GGA-PBEsol run on InGaAl₄As₆ [Pm], neutral In on the Al site (site 2 of 4), periodic cell with 24 atoms finished: calculated largest gap near EF = 0.935 eV, calculated HOMO-LUMO gap = 0.935 eV
r2SCAN+rVV10 run on Ti₂ZrMoSe₈ [C2/m] finished: net magnetization = 0.17 μB per atom
r²SCAN run on pyrochlore La₂Zr₂O₇, S dopant on an O site (next to 4 La), substitution level 1/28 finished: unit-cell parameter a = 10.96 angstrom, mean dopant–neighbour distance over the 4 closest atoms = 2.616 angstrom, relative change in volume per atom = 4.276 %
DFT-LDA run on Ag₇Cu₃ [P4/mmm] finished: calculated band-gap energy = 0.00 eV
r²SCAN run on Mo₅Pt₄ [I4/mmm], (110) face, 5.9 Å thick film finished: mean nearest-neighbour distance = 2.657 angstrom, vertical distance between the film's topmost and bottommost nuclei = 3.782 angstrom, minimum nearest-neighbour distance = 2.593 angstrom
r2SCAN+D3(BJ)-ATM run on MgY2Zn3 [P-3m1], La substituting for Y (site 3 of 3), 1 in 12 finished: ΔE_sub = 0.24 eV
HSE run on TiMoSi₄ [C2/m], (100) face, 13.5 Å thick film finished: mean density of states in a window of roughly ±0.2 eV centred on EF = 0.402 states/eV per atom
GGA-PBEsol run on CaAs₂ [P2₁/m] (remark: without LO-TO splitting) finished: highest-frequency Γ mode without LO–TO splitting = 246 cm^-1
r2SCAN+D3(BJ)-ATM run on In2VO5 [Cmcm] finished: heat of formation = -2.07 eV/atom
BLYP run on FeRh₂Co [I4̄m2] finished: mean density of states in a window of roughly ±0.2 eV centred on EF = 1.393 states/eV per atom, average Fermi velocity = 2.528 10⁵ m/s, spin polarisation in the vicinity of the Fermi level = 9.85 %, maximum spin magnetic moment on a single atom = 2.701 μ_B
PET-OMat-S (machine-learned potential) run on Ti₂NbCo₄Ag [P2/m] finished: aggregate shear-wave velocity VS = 2.473 km s⁻¹, Debye temperature from elastic wave velocities = 347.8 K
r²SCAN run on Cu₂STe [I4̄2d] finished: mean density of states in a window of roughly ±0.2 eV centred on EF = 0.677 states/eV per atom
HSE run on W₂MoSi₅C₈ [R3m] finished: mean density of states in a window of roughly ±0.4 eV centred on EF = 0.235 states/eV per atom
r²SCAN run on KBiO₂ [C2/c], (100) face, 15.9 Å thick film finished: conduction band minimum below the vacuum level = 3.20 eV
GAM run on ZnAlGaSe₄ [Imma] finished: volume per atom = 23.2 Å³ per atom
SOGGA run on D019 Ti₃In, Na dopant on a Ti site, Na doping level: 5.56% finished: mean density of states in a window of roughly ±0.4 eV centred on EF = 1.305 states/eV per atom